Simulation summary

- orthorhombic Al1 B2 N2 P1 (Imm2), -2.4% biaxial strain in the (001) plane: SevenNet-l3i5 (machine-learned potential) (remark: doubtful: it relaxed to a cell whose proportions differ from the given one's by over 8%) energy relative to the unstrained cell 9.927 meV/atom, mean in-plane stress, positive in tension -4.866 GPa
- Zr2Ta3C5 (C2/m): MACE-MPA-0 (machine-learned potential) shear modulus (Hill average) 216.6 GPa, Young's modulus (Hill average) 534.8 GPa
- monoclinic Pt1 S2 Se2 Sn1 (P2/m): DFT (PBE) computed smallest direct gap 0.574 eV
- tetragonal Ca1 Hf2 O6 Pb1 (P4mm): DFT (PBE) computed smallest direct gap 3.696 eV
- tetragonal Nb1 O6 Sc1 Sn2 (P4/mmm): r2SCAN meta-GGA (remark: doubtful) hole mass (harmonic mean over directions) 0.428 m_e
- monoclinic ordered VTa0.5Nb0.5O4 (C2/m), +3% uniaxial strain along [100], other dimensions held: DFT (PBE) magnetic moment 0.3 μB/atom
- trigonal Al4 N3 P1 (P3m1): DFT (PBEsol) density of states within about 0.2 eV of the Fermi level 0.062 states/eV per atom
- VHfF7 (P21): PBE+U lattice constant a 5.461 Å, lattice constant b 5.312 Å, lattice constant c 9.194 Å, β of the conventional cell 97.60 °